DFT results

Hf2GaN in R3m
functional: optB88-vdW
cell volume per atom: 15.6 Å^3/atom

cubic Cu₂Sr in Fd3̄m, no. 227
functional: HSE06 hybrid DFT
density of states N(E) averaged over approximately EF ± 0.2 eV: 0.471 states/eV per atom